We ran r²SCAN with HSE06 band edges on antisite strontium on the magnesium sublattice in monoclinic Sr2MgTeO6 [C2/m] (in the growth limit that most favours this defect) and found that its formation energy with Fermi level at valence band top (charge +1) is 1.25 eV.

When the Mössbauer signal from 197Au nuclei in orthorhombic Rb5Au2OCl [Immm] is calculated with r²SCAN+rVV10, the quadrupole splitting (Au) is -0.16 mm/s, the field gradient Vzz (Au) is -1.44 ×10²¹ V/m² and the field gradient's asymmetry (Au) is 0.71.

When a Mg2PN3 (100)/PbSe (110) heterostructure is calculated with r²SCAN+rVV10 with HSE06 band edges (remark: this method missed its lab check), the conduction offset (film less substrate) is 4.10 eV.

When FeRhAs [P21/m] is calculated with r²SCAN with spin–orbit coupling, the orbital moments (spins along [−0.23 0 1], Fe) is 0.041 μB, the orbital moments (spins along [−0.23 0 1], Rh) is 0.010 μB and the orbital moments (spins along b, Fe) is 0.039 μB.

When hexagonal La3IrIn3Sn2 [P-62m] is calculated with DFT-r2SCAN, the quadrupole coupling size (Ir) is 138 MHz and the highest NQR line (Ir) is 69.0 MHz.

We ran DFT-r2SCAN on monoclinic La4YIn [P21/m] and found that its states at Fermi level is 1.10 per eV per atom and its unenhanced Sommerfeld coefficient is 15.54 mJ/(mol K²).

We ran r²SCAN with spin–orbit coupling on orthorhombic FePd14Au [Amm2] and found that its orbital moments (spins along b, Fe) is 0.076 μB and its orbital moments (spins along c, Fe) is 0.057 μB.

When monoclinic CrON [C2/m] is calculated with DFT-r2SCAN, the computed least direct gap is 0.54 eV.

We ran r²SCAN+rVV10 shifted to the HSE06 gap on monoclinic Y2OBr3 [C2/m] and found that its direct absorption at 589 nm is 11 per μm.

We ran DFT-r2SCAN on monoclinic AuGeSiP3 [Cm] and found that its rms displacement at 298 K (Si, a) is 0.080 Å, its rms displacement at 298 K (Si, b) is 0.086 Å, its rms displacement at 298 K (Si, c) is 0.083 Å, its rms displacement at 298 K (P, a) is 0.082 Å, its rms displacement at 298 K (P, b) is 0.093 Å and its rms displacement at 298 K (P, c) is 0.083 Å.

When tetragonal MgCuAs [P4/nmm] is calculated with GW (G0W0 from HSE06), the computed least direct gap is 0.52 eV, the quasiparticle weight at valence top is 0.74, the quasiparticle weight at conduction bottom is 0.75, the computed band gap with spin-orbit coupling is 0.37 eV and the computed least direct gap with spin-orbit coupling is 0.46 eV.

We ran r²SCAN+rVV10 on an AgScO2 (11-20)/Ga2S3 (010) junction and found that its work of separation is 0.72 J/m² and its interface dipole is -2.69 eV.

We ran DFT-r2SCAN on LaPtGeSi2 [I4mm] and found that its field gradient's asymmetry (Si) is 0.03.

We ran r²SCAN+rVV10 on monoclinic Na2Au2ThTe4 [C2/m] and found that its field gradient Vzz (Au) is 17.8 ×10²¹ V/m² and its field gradient's asymmetry (Au) is 0.21.

When potassium at the barium position in monoclinic Ba2ZnO3 [C2/c] (8f (0.23, 0.21, 0.35), growth conditions giving the lowest defect formation energy) is calculated with r²SCAN with HSE06 band edges (remark: further charges may be stable), the formation energy with Fermi level in mid gap is -0.75 eV.

We ran r²SCAN with spin–orbit coupling on hole carriers in monoclinic InSb2Se [C2/m] (remark: The undoped crystal's own electrons and holes change the coefficient by 10 μV/K or more up to 10¹⁹ per cm³ at 300 K, up to 10²⁰ at 600 K and up to 10²⁰ at 900 K, and the second set's often at heavier doping and lower temperature too. Those values hang on the overlap, and on giving electrons and holes the same relaxation time. r2SCAN can close a real gap. HSE06 gives these bands a gap of 0.17 eV) and found that its Seebeck coefficient at 900 K (doping 1e+18 per cm³) is 16 μV/K.

When monoclinic Cd2Sn2Sb3P [C2] is calculated with r²SCAN+rVV10, the rms displacement at 298 K (Cd, a) is 0.148 Å, the rms displacement at 298 K (Cd, b) is 0.142 Å, the rms displacement at 298 K (Cd, c) is 0.144 Å, the rms displacement at 298 K (Sn, a) is 0.111 Å, the rms displacement at 298 K (Sn, b) is 0.116 Å and the rms displacement at 298 K (Sn, c) is 0.118 Å.

When tetragonal Ni2RhPt [I-4m2] is calculated with r²SCAN with spin–orbit coupling, the orbital moments (spins along c, Pt) is 0.101 μB, the orbital moments (spins along a, Rh) is 0.058 μB and the orbital moments (spins along a, Pt) is 0.105 μB.

We ran r²SCAN with HSE06 band edges on Cl on F's site in BaSF [C2/m] (in the growth that favours it most) (remark: further charges may be stable) and found that its formation energy with Fermi level in mid gap is 1.08 eV.

When orthorhombic TmPtGa [Pnma] is calculated with DFT-r2SCAN, the field gradient Vzz (Pt) is 30.1 ×10²¹ V/m² and the field gradient's asymmetry (Pt) is 0.35.

We ran r²SCAN+rVV10 on Ba4PdN [C2/m] and found that its states at Fermi level is 0.46 per eV per atom and its unenhanced Sommerfeld coefficient is 6.48 mJ/(mol K²).

When Ca3LaP3 [P213] is calculated with DFT-r2SCAN, the electron polaron mass is 2.3 m_e.

We ran HSE06 with spin–orbit coupling on holes in Si [Ia-3] and found that its highest power factor over relaxation time (300 K) is 5.8 ×10¹⁰ W/(m K² s), its highest power factor over relaxation time (600 K) is 20 ×10¹⁰ W/(m K² s) and its highest power factor over relaxation time (900 K) is 38 ×10¹⁰ W/(m K² s).

When stannite CuZn2InSe4 is calculated with GW (G0W0 from r²SCAN), the computed least direct gap is 1.50 eV, the computed band gap with spin-orbit coupling is 1.44 eV and the computed least direct gap with spin-orbit coupling is 1.44 eV.

We ran HSE06 with spin–orbit coupling on holes in SrBiSbO6 [P-31c] (remark: The holes are so heavy that they may hop rather than move in bands, which the calculation assumes) and found that its Seebeck coefficient at 600 K (doping 1e+18 per cm³) is 848 μV/K, its Seebeck coefficient at 600 K (doping 1e+19 per cm³) is 650 μV/K, its Seebeck coefficient at 600 K (doping 1e+20 per cm³) is 452 μV/K and its Seebeck coefficient at 600 K (doping 1e+21 per cm³) is 255 μV/K.

When LaMgAu2Ga2 [P-3m1] is calculated with DFT-r2SCAN, the field gradient Vzz (Au) is 14.6 ×10²¹ V/m², the field gradient's asymmetry (Au) is 0.00, the quadrupole coupling size (Au) is 193 MHz and the highest NQR line (Au) is 96.5 MHz.

We ran DFT-r2SCAN on the Mössbauer signal from 197Au nuclei in tetragonal Ti2TaAu [P4/mmm] and found that its quadrupole splitting (Au) is -3.11 mm/s, its field gradient Vzz (Au) is -29.3 ×10²¹ V/m² and its field gradient's asymmetry (Au) is 0.00.

When monoclinic Al(SeO4)F [C2/c] is calculated with DFT-r2SCAN, the rms displacement at 298 K (Al, a) is 0.075 Å, the rms displacement at 298 K (Al, b) is 0.074 Å, the rms displacement at 298 K (Al, c) is 0.064 Å, the rms displacement at 298 K (Se, a) is 0.065 Å, the rms displacement at 298 K (Se, b) is 0.064 Å and the rms displacement at 298 K (Se, c) is 0.070 Å.

When Bi2Te2S on GeH is calculated with HSE06 with a spin-orbit shift (remark: unreliable, as it has next to no gap), the computed lower sheet's gap is 1.952 eV and the computed upper sheet's gap is 0.576 eV.

We ran DFT-r2SCAN on tetragonal Sr2TiPd4Sb3 [P-4m2] and found that its Curie Weiss temperature is 180 K.

When vanadium at the copper position in tetragonal YCuOSe [P4/nmm] is calculated with DD-RSH-CAM, the transition level above valence band (+2/+1) is 0.55 eV and the transition level below conduction band (0/-1) is 0.47 eV.

When Ni2IrSn4 [C2/m] is calculated with DFT-r2SCAN, the quadrupole coupling size (Ir) is 269 MHz and the highest NQR line (Ir) is 144 MHz.